Task: estimate the HSE06 hybrid DFT result for a C-on-Si antisite defect complexed with a C-on-Si antisite defect (CSi–CSi) in 4H-SiC (P63mc, #186) (global-minimum configuration found for each charge state) (remark: a charge isn't stable at this strain; not checked against measurements).
Answer: transition level above the valence band top at a hydrostatic volume change of -1.5% (+2/+1) 0.150 eV and transition level above the valence band top at -2% biaxial strain in the (001) plane (+2/+1) 0.103 eV

Q: What does RPBE + harmonic transition-state theory on rescaled r2SCAN geometries and vibrations give for Cl migration by the interstitial mechanism in Ni2Al3 (P-3m1) (in the slowest direction, along [001]) (remark: not checked against measurements; the lowest interstitial has a host atom off its site, which may take a high barrier to reach; in the undisturbed crystal it would dissolve less, bind to vacancies much more strongly and perhaps move faster; the barrier for three-dimensional diffusion is at rougher settings; one hop wasn't confirmed by a DFT saddle, so a barrier may be higher; reaching this path from the most stable site may cost more)?
A: The log10 of the diffusivity in m²/s (100 °C) is -49.3, the log10 of the diffusivity in m²/s (400 °C) is -30.0, the log10 of the diffusivity in m²/s (800 °C) is -21.0, the activation energy of diffusion (Arrhenius slope at 400 °C) is 3.21 eV and the log10 of the diffusion prefactor D0 in m²/s (400 °C) is -6.0.

Q: What does r2SCAN+rVV10 give for a 3-atom Mg cluster on bare NiAl(110) (lowest heaped or upright form)?
A: The shortest Mg-Mg distance within the cluster is 2.94 Å, the shortest distance to a surface Ni atom is 2.56 Å, the net Bader charge on the cluster is 2.03 e, the net Hirshfeld spin moment on the cluster is 0.6 μB and the adhesion energy against the free cluster frozen in this shape (positive if bound) is 4.78 eV.

Q: What does r2SCAN meta-GGA give for an O monovacancy complexed with a Si-on-Hf antisite defect (VO–SiHf) in HfSiO4 (I41/amd, #141) (charge state +2) (remark: such values missed their lab check)?
A: The initial-state O 1s binding-energy shift from the perfect crystal (mean over 2 atoms 3.6 Å from the defect's centre) is 0.27 eV, the initial-state O 1s binding-energy shift from the perfect crystal (mean over 2 atoms 3.9 Å from the defect's centre) is 0.66 eV, the initial-state O 1s binding-energy shift from the perfect crystal (one atom 4.9 Å from the defect's centre, the lower in value of 2 sorts there) is 0.94 eV and the initial-state O 1s binding-energy shift from the perfect crystal (one atom 4.9 Å from the defect's centre, the higher in value of 2 sorts there) is 1.41 eV.

Q: What does r2SCAN+rVV10 give for the reaction CCTBA → CO* + C11H10Co2O5* (dissociative adsorption) on clean molybdenum (110) surface (1.12 nm² slab cell)?
A: The zero-point correction to the adsorption energy before reaction is -0.13 eV and the zero-point correction to the reaction energy (from the separated reactants to the product) is -0.13 eV.

Task: estimate the LAK on r2SCAN geometries result for a Ga atom (bonded to 4 O; to 5 O without the defect; 2.30 Å from the defect) at an O vacancy (charge +2; the missing O was bonded to 1 In, 2 Ga and 1 Zn; nearest metals In at 1.9 Å, Ga at 2.2 Å, Zn at 2.2 Å, Ga at 2.3 Å and Zn at 2.9 Å) in amorphous In-Ga-Zn oxide (In:Ga:Zn = 2:1:1) (remark: such values missed their lab check; a learned potential made the glass).
Answer: quadrupole coupling C_Q of ⁷¹Ga -11.9 MHz

Q: What does HSE06 on r2SCAN geometries give for a Ga atom (bonded to 4 O; 3.30 Å from the defect) at an O vacancy holding one H (charge -1; as H on metal; the missing O was bonded to 2 In and 2 Zn; nearest metals In at 1.7 Å, In at 2.1 Å, Zn at 2.3 Å, Zn at 2.3 Å and In at 3.2 Å) in non-crystalline In–Ga–Zn oxide with [In]:[Ga]:[Zn] = 4:2:3 (remark: such values missed their lab check; a learned potential made the glass; metals trap two of the electrons, and in HSE06 such forms are almost never as stable as charge +1)?
A: The quadrupole coupling C_Q of ⁷¹Ga is 19.7 MHz.

Task: estimate the harmonic transition-state theory on optB88-vdW//rev-vdW-DF2 result for TaF5(ads) → TaF4(ads) + F(ads) on Al3Ta(110) (Al termination, I precoverage 2.9 nm⁻²) (simulation cell of 1.4 nm² in the surface plane) (remark: the same calculation in rev-vdW-DF2 missed its lab check on clean surfaces' barriers).
Answer: log10 of the backward rate constant in s⁻¹ (300 °C, per site at unit coverages) 10.3 and log10 of the reaction probability per collision from the gas (300 °C, if the layer doesn't block it) 0.0